At the r²SCAN-D4/SMD//B3LYP-D4 level, acid hydrolysis of the In–As bond in the InAs cluster model InCl2(H2O)-AsH2 by aqueous H3O⁺ (3 further explicit waters, etchant at 1 mol/L, hydrolysis) (remark: this method missed its lab check; the metal has fewer neighbors than in many solids, so may react far more easily than its film; the metal may hold too few waters; ωB97M-V's barriers on metals are below measured ones) shows a maximum Gibbs energy rise from the reactants or any minimum to a later transition state at 25 °C of 65.2 kJ mol⁻¹ and a log10 of the pseudo-first-order Eyring rate constant per bond in s⁻¹ at 25 °C and 1 mol/L etchant of 1.4.